Within r2SCAN+rVV10, GeTaSe4 [P-6m2, no. 187] is found to have a V/N of 22.6 Å^3/atom.
Ga5As4P [I-4m2] was studied in r2SCAN+rVV10, where its heat of formation equals -0.45 eV/atom.
Within r2SCAN, Ta2NiH3 [Fd-3m] is found to have a ρ_calc of 12.91 g/cm^3, an energy above the convex hull of competing phases of 133 meV/atom, an atomization energy per atom of 4.67 eV/atom and a DOS at the Fermi level of 0.30 per eV per atom.
Within HSE06+D3, Cd3Se2S [Cc] is found to have a V/N of 26.6 Å^3/atom.
Within r2SCAN, AlGe3N5 [P63mc, no. 186] is found to have a heat of formation of -0.39 eV/atom.
V6C5 [P3112] was studied in r2SCAN, where its heat of formation equals -0.66 eV/atom.
Within r2SCAN, HfTi2Fe2Rh3Sn3 [Imm2, no. 44] is found to have a net magnetic moment μ of 0.00 Bohr magnetons per atom.
Within r2SCAN, VMoN2 [P63/mmc] (no spin) is found to have a bulk modulus of 366 GPa.
The (0001) surface of CrRu3Al2 [P-3m1] was studied in r2SCAN, where its work function Φ equals 4.59 eV.
Mn2FeGe(112) [I-4m2, no. 119] was studied in r2SCAN, where its E_surf equals 1.50 J/m2.
Within r2SCAN, V3WFe8Ga4(111) [Pm-3m, no. 221] is found to have an E_surf of 2.49 J/m2.
CsRb2TlAt4(11-23) [R-3m, no. 166] was studied in r2SCAN+rVV10, where its E_surf equals 0.24 J/m2.